Simulation summary

Sr2Bi2O2S3 in C2/m by DFT (PBEsol) => V/N 22 Å^3/atom
α-oxygen in C2/m, No. 12, +1% axial strain in the [010] direction by rev-vdW-DF2 (remark: doubtful: a reported test of magnetic order or of stability may not show what is said of it) => net spin moment 1.0 Bohr magnetons per atom
InGa3N3Sb in Cm by DFT-LDA => average DOS within approximately ±0.2 eV of the Fermi level 0.486 states/eV per atom
HgZnSSe in P3m1, No. 156 by HSE06 hybrid DFT => conduction-band effective mass 0.10 m₀
Pb₄CdS₃Se₂ in I4/mmm, No. 139 by DFT (PBEsol) => C33 125.3 GPa, C44 11.89 GPa, Poisson's ratio from the Hill-averaged bulk and shear moduli 0.290, polycrystalline longitudinal sound velocity 3.342 km s⁻¹, transverse elastic wave velocity in the polycrystal 1.818 km s⁻¹, θ_D from the mean sound velocity 204.1 K
Ca₃AsClBr₂ in P4/mmm, No. 123 by SevenNet-0+D3(BJ) (machine-learned potential) => heat of formation -2.0 eV atom⁻¹
Hf6Bi2As in P-62m by MS-B86bl (remark: doubtful: it includes the strain energy of another functional's geometry) => heat of formation -0.4 eV atom⁻¹
osmium(VIII) oxide in I-42m, No. 121 by HSE06+D3 => lattice parameter a 4.676 Å, cell length c 8.107 Å, mass per unit volume 4.762 g/cm3, mean NN distance 1.701 Å, shortest O–neighbor distance in the first coordination shell 1.701 Å, maximum first-shell bond length around oxygen 1.701 Å [observed: OsO4 (monoclinic, C2/c): density = 4.91 g/cm³]
Co₄Ir₃ in Immm, No. 71 by PBEsol+DMFT => largest persistent d-electron local moment in the paramagnet 0.477 Bohr magnetons, maximum instantaneous local moment of a d shell 1.562 Bohr magnetons, quasiparticle mass enhancement 1/Z 1.604
Zn₂CdMgO₄ in R3m, No. 160, +1% axial strain in the [0001] direction by r2SCAN meta-GGA => lattice parameter a 3.281 Å, cell length c 33.27 Å, mass per unit volume 5.326 g/cm3, mean NN distance 1.991 Å, shortest Mg–neighbor distance in the first coordination shell 1.967 Å, maximum first-shell bond length around magnesium 1.992 Å
W₂ZrS₈ in P-3m1, No. 164 by vdW-DF2 (remark: doubtful) => conduction-band effective mass 0.90 m₀
Ru₂ScZr₂Mg in I4/mmm, No. 139 by DFT (PBEsol) => average DOS within approximately ±0.4 eV of the Fermi level 0.645 states/eV per atom, relative energy vs. I4mm ordering -12.25 meV/atom
SnCd₂SiAs₂Sb₂ in P1, No. 1 by HSE06 hybrid DFT (remark: doubtful: it includes the strain energy of another functional's geometry) => heat of formation -0.1 eV atom⁻¹
Pd5Ni4 in C2/m by PET-OMat-S (machine-learned potential) => frequency of the lowest Γ-point optical mode (negative values denote imaginary frequencies) 78.94 cm^-1
Ir4AgCu in Amm2 by DFT (PBEsol) => V/N 14 Å^3/atom
CoPd2Cu3Sn6 in P3m1 by r2SCAN meta-GGA => average DOS within approximately ±0.4 eV of the Fermi level 0.434 states/eV per atom